Simulation summary

| formula | system | method | remark | result |
|---|---|---|---|---|
| vacuum-separated ZrO2 (001) slab containing 3 cation planes and constructed from the non-centrosymmetric orthorhombic structure (space group Pca2_1) | P ∥ c, OH⁻(ads) on the P+ face and H⁺(ads) on the P− face, 1 of each per 27 Å² cell | LDA on r2SCAN+rVV10 geometries | not checked against measurements; rough, as the bare film leaves this phase | energy change from the bare film (per pair of charges put on the faces, taking up H2O, negative if favorable) -1.466 eV |
| vacuum-separated HfO2 (001) slab containing 6 cation planes and constructed from the non-centrosymmetric orthorhombic structure (space group Pca2_1) | polar c direction, ε∥ = +3% (biaxial), each 28 Å² cell carrying 1 extra OH⁻ on its positive surface and 1 extra H⁺ on its negative surface | one-shot HSE06 on r2SCAN+rVV10 orbitals and geometries | not checked against measurements; rough, as the bare film leaves this phase | energy change from the bare film (per pair of charges put on the faces, taking up H2O, negative if favorable) -0.237 eV |
| a free-standing (111) film of 5 cation layers cut from polar orthorhombic (Pca21) Hf0.5Zr0.5O2 | polar axis c, Hf and Zr in alternate planes, with 3 H2O taken up on each face per 45 Å² cell | PBEsol on r2SCAN+rVV10 geometries | the same calculation in r2SCAN+rVV10 missed its lab check; includes the effect of the field from its faces' net charge | energy change from the bare film (per H2O taken up, negative if favorable) -1.272 eV |